{"compound": "amorphous SiO2 with 4.1×10¹⁴ OH/cm²", "system": "Mo(CO)6 adsorbed on a full inhibitor layer of CF3COOH (bound by CF3COOH + OH* → C2O2F3* + H2O; 3.4 per nm²), less one molecule per cell,, 1.45 nm² cell, gas at 10 Pa", "method": "transition-state theory on r²SCAN+rVV10", "remark": "not checked against measurements; one patch of a glass that a learned potential made; the slab has a lower form; with estimated vibrations", "log10 of the equilibrium site occupancy (fraction of sites) by the intact molecule at 250 °C, neglecting reactions": -6.8}